Calculated properties

1. hexagonal La2O3 (P-3m1), N on O's site next to N on O's site, charge +1, spin 1/2, on the O site with 6 La at a mean 2.73 Å and the O site with 4 La at a mean 2.39 Å, about Cs symmetry, nucleus: La with 6 O at 2.33 to 2.86 Å and 2 N at 2.50 to 2.94 Å, 2.94 Å from the atom with the most spin: HSE06 (remark: this charge is never the stable one) local spin population from Voronoi analysis 0.038 electrons, local s-channel spin population (PAW-sphere projection) 0.001 electrons, p contribution to the site's PAW-sphere spin magnetisation 0.005 electrons, d-orbital spin population in the atom's PAW sphere 0.016 electrons, f-orbital spin population in the atom's PAW sphere 0.010 electrons
2. Ge(100)-2×1 surface saturated with H–Ge–Ge–SH dimers, all oriented the same way within a row, Ti atom (in Cl3Ti; bonded to 3 Cl, and to S of the surface) of the adsorbed product of the step S-H* + TiCl4 → S-TiCl3* + HCl, coverage 0.78 per nm²: r²SCAN ΔSCF on r²SCAN+rVV10 geometries (remark: not checked against measurements; the product may have lower forms; less sure, as electrons probably drifted into a level that the hole pulls down; less sure for a transition metal in a compound) Ti 2p3/2 binding energy shift relative to Ti bonded to 4 Cl in gas-phase TiCl₄ -3.08 eV, final-state relaxation contribution to the Ti 2p3/2 chemical shift from titanium bonded to 4 chlorine atoms in the free TiCl₄ molecule -2.51 eV
3. ruthenium monosilicide (RuSi) (Pm3̄m), silicon vacancy diffusion, self-diffusion: PBEsol on r²SCAN geometries (remark: not checked against measurements; activation energies built on it missed their lab check) E_m (3D) 1.96 eV
4. 4H-silicon carbide, Cl(C)-V(Si) associate, on the hexagonal site of Si and the quasi-cubic site of C, net spin 1 μB at charge +2 and 2 μB at charge +1: r2SCAN (remark: the spin is unsure; may be a broken-symmetry spin state; such energies were too low in their lab check) vertical transition energy for radiative electron capture, initial charge state +2 1.92 eV, vertical photoionisation energy for electron release from charge state +1 2.42 eV, vertical PL energy, valence band hole captured by the defect at q = +1 0.18 eV, vertical excitation energy from the VBM to the defect level, initial charge state +2 0.69 eV
5. tantalum nitride (TaN) (P6̄m2), vacancy-mediated cadmium diffusion, on N's site, paired with a vacancy of N: optB86b-vdW on r²SCAN geometries (remark: the same calculation in r2SCAN missed its lab check; may not be converged with the cell's size; a structure wasn't relaxed in its final electronic state) diffusion activation energy at constant vacancy concentration 2.63 eV
6. the reaction N2H4* → 2 NH2* on Mo(321) precovered with 1.8 acac per nm², 1.67 nm² cell, acac: acetylacetonate: harmonic transition-state theory on r²SCAN+rVV10//rev-vdW-DF2 (remark: the same calculation in rev-vdW-DF2 missed its lab check on clean surfaces' barriers; the layer has a lower arrangement that the search missed) log10 of the forward rate constant in s⁻¹ at 200 °C 12.3, log10 of the forward rate constant in s⁻¹ at 300 °C 12.5, log10 of the forward rate constant in s⁻¹ at 400 °C 12.7, log10 of the site-normalized backward rate constant in s⁻¹ at unit coverages, 300 °C -21.5
7. (101)-oriented alpha-cristobalite SiO₂ with 4.9 Q3 Si-OH surface sites per nm², band of the Si-O stretch of O bonded to Hf and Si (mixed with the Hf-O stretch of O bonded to Hf and Si; one mode per cell) at the reacting site before the step O-Hf(NEtMe)(OH)2* + H2O → O-Hf(OH)3* + HNEtMe (earlier: Hf(NEtMe)4 binds at O-H and loses NEtMe as HNEtMe, then H2O replaces the grafted group's NEtMe with OH, releasing HNEtMe (twice)), 1.6 nm² cell: rev-vdW-DF2 (remark: such values missed their lab check in r2SCAN+rVV10) harmonic normal-mode frequency 1024 cm^-1
8. Zn diffusion along the coincidence interface of Mo(110) with β-Si3N4(0001), matched at 15:2 surface cells, rotated by 19.5°, Si3N4 strained by 3.6% and 1.5%: RPBE (remark: the same calculation in r2SCAN missed its lab check; an idealized interface) E_m of the Zn–vacancy complex on Mo sites, ∥ [1̄11] 2.72 eV, E_m of the Zn–vacancy complex on Mo sites, ∥ [11̄2] 2.72 eV, zinc interstitial or interstitialcy migration barrier in the [1̄11] direction 2.85 eV, zinc interstitial or interstitialcy migration barrier in the [11̄2] direction 2.85 eV
9. adsorbed C₂H₂ on the Al/Cu-terminated (001) facet of the η2 phase of CuAl (lattice parameters a > c > b): optB88-vdW//rev-vdW-DF2 (remark: the same calculation in rev-vdW-DF2 missed its lab check on binding energies) ΔG_ads (harmonic approximation, 200 °C, 10 Pa) -0.95 eV, ΔG_ads (harmonic approximation, 300 °C, 10 Pa) -0.70 eV, ΔG_ads (harmonic approximation, 400 °C, 10 Pa) -0.45 eV
10. O₃(ads) on the clean (001) surface of tetragonal W₂N isotypic with β-Mo₂N, coverage 0.68 per nm², intact: r²SCAN+rVV10 (remark: this method missed its lab check; the surface is metastable, as it has a lower form; at best metastable, as a reacted form is lower in r2SCAN+rVV10) binding energy to the surface (negative if bound) -5.77 eV
11. a-In-Zn-O (cation ratio In:Zn = 2:1), Zn atom (neighbours O at 1.94, 1.97, 1.98 and 2.05 Å; nearest metal Zn at 2.49 Å; 3.64 Å from the defect) at interstitial H (charge +1; as a hydroxyl; nearest metals In at 2.6 Å, In at 2.7 Å, In at 2.7 Å, Zn at 2.8 Å and In at 2.9 Å): HSE06 on r²SCAN geometries (remark: such values missed their lab check; a learned potential made the glass; includes a lasting rearrangement of the glass) nuclear quadrupole coupling constant C_Q of ⁶⁷Zn 27.2 MHz, EFG asymmetry parameter η 0.47
12. gaseous CH2=C=O, name: ketene: binary-encounter-Bethe (BEB) theory on G0W0 levels//ωB97X-D3(BJ) (remark: not checked against measurements) electron energy at which the ionization cross section peaks 84 eV
13. an extra Ga atom in amorphous La2O3, charge +3, Fermi level at mid-gap, mean over cells' lowest sites: r²SCAN+rVV10 on r²SCAN geometries (remark: not checked against measurements; a learned potential made the glass; the glass settled further in some cells) E_sol (ref. bulk Ga) -1.67 eV, formation energy with μ_Ga set to the energy of an isolated Ga atom -4.70 eV
14. InGaZnO4 (P2/m), Tc on Ga's site, Ga and Zn ordered in rows, charge +1, spin 3/2, about Cs symmetry, nucleus: In with 6 O at 2.13 to 2.23 Å, 3.66 Å from the atom with the most spin, mean of 2 alike: r²SCAN on HSE06 geometries (remark: the isotropic part lacks core polarization) isotropic hyperfine coupling constant a_iso for ¹¹⁵In 27.6 MHz, ¹¹⁵In dipolar hyperfine coupling T (A∥ = A_iso + 2T) 1.41 MHz
15. Mn diffusion along the Σ9 (114)[1-10] symmetric tilt grain boundary in fcc Cu: RPBE (remark: the same calculation in r2SCAN missed its lab check) E_m of the Mn–vacancy complex on Cu sites, ∥ [11̄0] 0.64 eV, E_m of the Mn–vacancy complex on Cu sites, ∥ [221̄] 0.83 eV
16. Si(OEt)4 adsorbed on chlorinated rutile TiO2(110), with 2.6 terminal Cl and 2.6 bridging Cl per nm², coverage 0.87 per nm², intact: rev-vdW-DF2//r²SCAN+rVV10 (remark: not checked against measurements; depends on the slab's thickness) binding energy to the surface (negative if bound) -0.85 eV
17. rhodium silicide (RhSi) (Pnma), freestanding 1.91 nm thick membrane with (001) surface orientation, made, 24 atomic layers, both faces Si-terminated and cut 0.93 Å above the next Rh layer, 300 K, current along [010]: PBEsol + non-self-consistent spin-orbit coupling on rescaled r²SCAN geometries (remark: not checked against measurements) ballistic-limit G/W 9.79 G₀/nm, ballistic conductance per unit cross-sectional area 0.398 ×10¹⁵ S/m², ratio of ballistic conductance per cross-sectional area to that of the bulk 1.06, relative conductivity σ/σ_bulk (constant-τ approximation, same τ for both) 0.980
18. vanadium (V) (Im3̄m), in tension along [111], other stresses relaxed: RPBE (remark: the same calculation in r2SCAN missed its lab check; in r2SCAN an instability sets in before the peak) ideal tensile strength σ_ideal at the first Cauchy stress maximum 30.4 GPa
19. interstitial H in amorphous In2O3 (in cells of 150 atoms), 150-atom sample no. 3, Fermi level at the conduction band minimum, against ½H2: r2SCAN (remark: a learned potential made the glass; not checked against measurements; the trap may ionise in a larger cell) formation energy of a hydroxyl with two nearby trapped electrons at the most stable site in charge state -1 1.46 eV
20. aqueous conversion of [Sr(C3H3O4)(H2O)6]⁺ (dodecahedral, singlet, ligand bound by 2 carboxyl O, protonated at carboxyl O) to [Sr(C3H3O4)(H2O)5]⁺ (pentagonal bipyramidal, singlet, ligand bound by 2 carboxyl O, protonated at carboxyl O), balanced by liquid water; ligand, in any protonation state: malonate: r²SCAN-D4/SMD//B3LYP-D4 with no outer waters (remark: not checked against measurements) change in standard Gibbs free energy at 25 °C 8.8 kJ mol⁻¹
21. amorphous indium gallium zinc oxide with an atomic ratio of In:Ga:Zn = 3:2:1, O atom (neighbours Ga at 1.88 Å (which has 4 O), Zn at 2.07 Å (4 O), In at 2.10 Å (4 O), Zn at 2.49 Å (5 O); 2.48 Å from the defect) at an O vacancy (charge +2; the missing O was bonded to 1 In, 1 Ga and 2 Zn; nearest metals In at 2.2 Å, Zn at 2.3 Å, Ga at 2.5 Å, Zn at 2.6 Å and In at 3.6 Å), 1 eV broadening, energy scale calibrated to ZnO's measured peak: r²SCAN with half a core hole (remark: such values missed their lab check; a learned potential made the glass; includes a lasting rearrangement of the glass) oxygen K-edge photoabsorption onset (defined by σ reaching 0.25 Mb) 531.83 eV, E_centroid (O K-edge XAS, 528–548 eV) 538.29 eV, O K-edge XAS peak position (1st of 2 peaks) 534.1 eV, absorption peak position E_peak at the O K edge (peak 2 of 2) 537.4 eV
22. copper substituted on an Si site at the coincidence interface of tetragonal MoSi₂(110) with Si-terminated 3C-polytype SiC(111), one solute atom per 0.71 nm², matched at 4:9 surface cells, rotated by 0.1°, SiC strained by -2% and -2.3%: RPBE (remark: the same calculation in r2SCAN missed its lab check; an idealized interface, with no sites tried inside the SiC) ΔW_sep per solute atom (Rice-Wang), solute on the MoSi₂ fracture surface, negative for embrittlement -0.69 eV
23. a-In-Zn-O (cation ratio In:Zn = 1:5), O atom (bonded to 1 In and 3 Zn; 1.71 Å from the defect) at interstitial H (charge +1; as a hydroxyl; nearest metals Zn at 2.4 Å, Zn at 2.4 Å, Zn at 2.5 Å, In at 2.7 Å and Zn at 2.7 Å): r2SCAN (remark: not checked against measurements; a learned potential made the glass; without the cell's charged background, about 0.2 eV higher per unit of positive charge; with the core hole its sign may differ) initial-state O 1s core-level binding energy shift relative to the O average in the defect-free film 0.22 eV, defect-induced initial-state shift in the O 1s binding energy of the same atom -0.07 eV
24. free-standing SnO₂(110) (α-PbO₂-type parent phase, Pbcn, No. 60, thickness of 4 cation layers), indexed on a 4.7 × 5.7 × 5.2 Å cell, with 2 HF taken up on each face per 39 Å² cell: r²SCAN+rVV10 (remark: the same calculation in HSE06 missed its lab check; sensitive to the arrangement of H; the k-mesh can miss a band edge) IP (bulk VBM, average of both sides) 8.93 eV